Computed values

Within DFT (PBEsol), a (010) slab of scandium bismuth telluride (Sc2BiTe) (space group Pbcm, No. 57) is found to have an E_vac − E_F of 4.1 eV.
AuSc7B24O48 (space group C2, No. 5) was studied in hybrid DFT (HSE06), where its calculated energy band gap equals 3.1 eV.
Within r2SCAN+rVV10, cubic lithium bismuthide is found to have a volume per atom of 19 A^3/atom.
The (101) surface of Ba3Ga2N4 (space group Pnna) was studied in DFT (r2SCAN), where its γ_surf equals 0.8 J m-2.
the intermetallic Fe6Co(21-37) surface (space group R-3m, No. 166) was studied in DFT (r2SCAN), where its γ_surf equals 2.7 J m-2.
Mg7SiN6 (space group Ibam, No. 72) was studied in DFT (r2SCAN), where its density equals 2.96 g/cm3, its E_compound − E_competing phases equals 83 meV per atom and its energy of cohesion equals 4.21 eV atom⁻¹.
ordered Mg0.75Zn0.25O (space group Pm-3m, No. 221) was studied in a calculation of effective masses (r2SCAN on HSE06's structure, without spin-orbit coupling), where its energy separation to the next band at the valence band maximum equals 1.85 eV.
V on Hf's site in HfGeO4 (space group I41/a) was studied in the study of a defect (r2SCAN, along one configuration coordinate), where its full width at half maximum of the defect emission at 300 K equals 0.62 eV and its Huang–Rhys parameter S of the defect center equals 11.5.
Within r2SCANh, calcium cobalt oxide (CaCo4O8) (space group C2/m, No. 12) is found to have a volume per atom of 11 A^3/atom.
A neutral Y vacancy in Y3Ir7B2 (space group R-3m) (Y-rich) was studied in DFT (r2SCAN), where its energy of formation equals 3.6 eV.
cesium hexafluorosilicate (Cs2SiF6) (space group Fm-3m, No. 225) was studied in G0W0@r2SCAN, where its calculated QP gap at the G0W0 level equals 12.17 eV.
potassium copper niobium selenide (KCu2NbSe4) (space group Ama2, No. 40) was studied in DFT (r2SCAN), where its shear modulus μ equals 10 GPa and its elastic modulus (E) equals 27 GPa.
Within hybrid DFT (HSE06), CaPb7Ti8O24 (space group Pm-3m) is found to have a total magnetic moment per atom of 0.0 μ_B/atom.
ZnAlON (space group Pmc21, No. 26) was studied in r2SCAN+rVV10, where its total magnetic moment per atom equals 0.0 μ_B/atom.
LaBiO4 (space group P21/c) was studied in r2SCAN+rVV10, where its formation energy equals -2.2 eV atom⁻¹.
Within hybrid DFT (HSE06), ZnBe3Te4 (space group I-42m) is found to have a calculated energy band gap of 2.8 eV.
Bi7NbAs8S24 (space group P1, No. 1) was studied in r2SCAN+rVV10, where its maximum on-site magnetic moment equals 1.01 μB, its magnetization equals 0.00 T and its energy gain of the FM state over the most stable alternative spin configuration equals -6 meV per magnetic atom.
barium titanium antimonide (Ba4TiSb4) (space group P-43n, No. 218) was studied in r2SCAN+rVV10, where its density equals 4.98 g/cm3, its E_compound − E_competing phases equals 0 meV per atom and its energy of cohesion equals 3.95 eV atom⁻¹.
Within DFT (r2SCAN), niobium zinc nitride (Nb3Zn2N) (space group P4132, No. 213) is found to have a K_0 of 204 GPa.
Gd2PdAl6Si4 (space group R-3m) was studied in DFT (r2SCAN), where its formation energy equals -0.5 eV atom⁻¹.
Within r2SCAN+rVV10, Ba4MgSi2N6 (space group Fddd, No. 70) is found to have a K_0 of 85 GPa.
bismuth scandium selenide (BiScSe3) (space group P21/m, No. 11) was studied in hybrid DFT (HSE06), where its formation energy equals -1.1 eV atom⁻¹.
Within DFT (r2SCAN), the (113) surface of Fe4AlSi3 (space group P4/mmm) (no spin) is found to have a γ_surf of 2.7 J m-2.
The (210) surface of ZrNiAu (space group Pnma) (no spin) was studied in DFT (r2SCAN), where its E_vac − E_F equals 4.2 eV.
The (10-17) surface of Pt9Ag17Sn (space group R3m) was studied in DFT (r2SCAN), where its γ_surf equals 1.2 J m-2.
neodymium copper germanide (NdCu2Ge2) (space group I4/mmm, No. 139) was studied in DFT (r2SCAN) (remark: 4f moments left out), where its total magnetic moment per atom equals 0.0 μ_B/atom.
Within r2SCAN+rVV10, palladium thallium telluride (Pd2TlTe) (space group Pmma, No. 51) (elements: metals) is found to have an E_form of the lowest-energy stoichiometric antisite pair of 0.11 eV.
lithium tin bromide (LiSnBr3) (space group R3c, No. 161) was studied in r2SCAN+rVV10, where its shear modulus μ equals 6 GPa and its elastic modulus (E) equals 15 GPa.
Within DFT (r2SCAN), a (31-1) slab of niobium chromium carbide (Nb2Cr2C3) (space group C2/m, No. 12) (remark: on (31−1), with the saddle 0.15 eV below the gas) is found to have a r2SCAN E_act for surface dissociation of H2O (gas-phase initial state) of 0.00 eV.
Within hybrid DFT (HSE06), Ag16Hg8Sn7MoSe32 (space group Cm, No. 8) is found to have a calculated energy band gap of 0.3 eV.
Within r2SCAN+rVV10, magnesium indium tantalum oxide (Mg2InTaO6) (space group R3, No. 146) is found to have a K_0 of 173 GPa.
Within r2SCAN+rVV10, magnesium indium nitride (Mg3InN) (space group Pm-3m, No. 221) is found to have a total magnetic moment per atom of 0.0 μ_B/atom.